orthorhombic potassium metasilicate in Cmcm was studied in r²SCAN, where its ΔH_f equals -2.52 eV per atom. Experiment gives K2SiO3 (phase not stated) a formation enthalpy of -372.5 kcal/mol (298 K, crystalline, from the elements).
orthorhombic Ca(OH)I in Pnma was studied in r2SCAN+rVV10, where its ΔH_f equals -2.01 eV per atom.
tetragonal Hf2NiGa8 in P4/mmm was studied in r²SCAN, where its ΔH_f equals -0.37 eV per atom.
Within r²SCAN, hexagonal Nb2HSe4 in P-6m2 is found to have a ΔH_f of -0.93 eV per atom.
rhombohedral ScInO3 in R3c was studied in r²SCAN, where its ΔH_f equals -2.81 eV per atom.
beta-hafnium nitride iodide was studied in r2SCAN+rVV10, where its ΔH_f equals -1.64 eV per atom.
Within r²SCAN, Li3SbO3 in R-3 is found to have a ΔH_f of -1.76 eV per atom.
cubic ErTmIr2 in Fm-3m was studied in r²SCAN, where its ΔH_f equals -1.01 eV per atom.
Within optB86b-vdW, hexagonal CsAs4O6I in P6/mmm is found to have a ΔH_f of -1.39 eV per atom.
Within r²SCAN, triclinic Cu11Mg3Al19Te37 in P1 is found to have a ΔH_f of -0.51 eV per atom.
trigonal YCuTe2 in P3m1 was studied in r²SCAN, where its ΔH_f equals -1.06 eV per atom.
Within r2SCAN+rVV10, cubic HfZrReCu in F-43m is found to have a ΔH_f of -0.26 eV per atom.
Within r2SCAN+rVV10, rhombohedral TlPd2Te3 in R-3m is found to have a ΔH_f of -0.38 eV per atom.
rhombohedral Ac2SnTe in R-3m was studied in r²SCAN, where its ΔH_f equals -1.40 eV per atom.
Within r2SCAN+rVV10, pyrite-type nickel disulphide (spin polarization neglected) is found to have a ΔH_f of -0.35 eV per atom. Experiment gives NiS2 (Pa-3) a formation enthalpy of -131.4 kJ/mol, or -0.454 eV/atom (298 K).
monoclinic RuAsTe in P2_1/c was studied in r2SCAN+rVV10, where its ΔH_f equals -0.49 eV per atom.